First-principles data

Q: What does r2SCAN+SOC give for the cubic ScZrPtPd (1 1 0) surface in F-43m, #216 (9.3 Å thick) (remark: doubtful: it includes the strain energy of another functional's geometry)?
A: The surface energy is 1.31 J/m².

Q: What does HSE12+SOC give for the rhombohedral KNaHg2Br6 (11-20) surface in R-3, #148 (14.2 Å thick) (remark: doubtful: it includes the strain energy of another functional's geometry)?
A: The surface energy is 0.00 J/m².

Task: estimate the WC result for the (010) surface of Pb3S2Se in P21/m (8.4 Å film) (remark: doubtful: it includes the strain energy of another functional's geometry).
Answer: surface energy 0.46 J/m²

Task: estimate the AM05 result for the trigonal HfZrCN (11-20) surface in P3m1, #156 (6.4 Å thick) (remark: doubtful: it includes the strain energy of another functional's geometry).
Answer: surface energy 3.08 J/m²

Task: estimate the DFT-r2SCAN result for the orthorhombic La2Rh2Ga (1 1 0) surface in Cmce, #64 (5.1 Å thick).
Answer: surface energy 1.06 J/m²

Q: What does DFT-HSE06 give for the tetragonal Y3PSb2 (1 0 0) surface in I4/mmm, #139 (10.5 Å thick) (remark: doubtful: it includes the strain energy of another functional's geometry)?
A: The surface energy is 1.18 J/m².

Q: What does BEEF-vdW give for the (110) surface of CaY8 in I4/mmm (22.6 Å film) (remark: doubtful: it includes the strain energy of another functional's geometry)?
A: The surface energy is 1.09 J/m².

Q: What does DFT-PBEsol give for the hexagonal La2O3 (10-11) surface (5.9 Å thick)?
A: The surface energy is 0.96 J/m².

Q: What does HSE12s give for the monoclinic Sc2Cr2CSi2 (1 0 0) surface in C2/m, #12 (4.2 Å thick) (remark: doubtful: it includes the strain energy of another functional's geometry)?
A: The surface energy is 1.17 J/m².

Task: estimate the r2SCAN+rVV10 result for the tetragonal SrMgPdGe2 (1 0 0) surface in I-4m2, #119 (6.4 Å thick).
Answer: surface energy 1.24 J/m²

Task: estimate the HSEsol result for the tetragonal CsNaPo (1 0 0) surface in P4/nmm, #129 (13.4 Å thick) (remark: doubtful: it includes the strain energy of another functional's geometry).
Answer: surface energy 0.27 J/m²

Q: What does DFT-HSE06 give for the rhombohedral ZrTiC2 (11-20) surface in R-3m, #166 (4.8 Å thick) (remark: doubtful: it includes the strain energy of another functional's geometry)?
A: The surface energy is 3.77 J/m².

Q: What does DFT-HSE06 give for the tetragonal CaPd2Zn2 (1 0 0) surface in I4/mmm, #139 (8.2 Å thick) (remark: doubtful: it includes the strain energy of another functional's geometry)?
A: The surface energy is 1.00 J/m².

Q: What does DFT-PBEsol give for the (10-10) surface of Ti3N in R-3c (4.4 Å film)?
A: The surface energy is 2.50 J/m².

Task: estimate the DFT (LDA) result for the orthorhombic Ti2Ni3 (0 0 1) surface in Cmcm, #63 (8.5 Å thick) (remark: doubtful: it includes the strain energy of another functional's geometry).
Answer: surface energy 2.46 J/m²

Q: What does DFT-PBEsol give for the (100) surface of BaPt2AsSb in P21/m (9.4 Å film)?
A: The surface energy is 0.75 J/m².

Q: What does DFT-HSE06 give for the monoclinic Ti2CoIn (1 0 0) surface in C2/m, #12 (12.3 Å thick) (remark: doubtful: it includes the strain energy of another functional's geometry)?
A: The surface energy is 1.74 J/m².

Task: estimate the HISS result for the hexagonal YNbN2 (11-20) surface in P63/mmc, #194 (4.7 Å thick) (remark: doubtful: it includes the strain energy of another functional's geometry).
Answer: surface energy 2.51 J/m²

Task: estimate the BLYP result for the orthorhombic CaZnAl (1 0 0) surface in Imm2, #44 (9.0 Å thick) (remark: doubtful: it includes the strain energy of another functional's geometry).
Answer: surface energy 0.87 J/m²

Q: What does AM05 give for the hexagonal InBi (11-20) surface in P-6m2, #187 (15.4 Å thick) (remark: doubtful: it includes the strain energy of another functional's geometry)?
A: The surface energy is 0.36 J/m².

Q: What does SevenNet-l3i5 (machine-learned potential) give for the hexagonal La2CuZnSi2 (11-20) surface in P-6m2, #187 (6.2 Å thick)?
A: The surface energy is 1.17 J/m².

Q: What does BEEF-vdW give for the rhombohedral TiCo3 (0001) surface in R-3m, #166 (12.3 Å thick) (remark: doubtful: it includes the strain energy of another functional's geometry)?
A: The surface energy is 2.26 J/m².

Q: What does r2SCAN+SOC give for the (010) surface of Ga3AlN2As2 in Cm (7.1 Å film) (remark: doubtful: it includes the strain energy of another functional's geometry)?
A: The surface energy is 0.09 J/m².

Task: estimate the DFT-r2SCAN result for the (110) surface of CoPtNi2 in P4mm (5.5 Å film) (remark: doubtful: it includes the strain energy of another functional's geometry).
Answer: surface energy 2.21 J/m²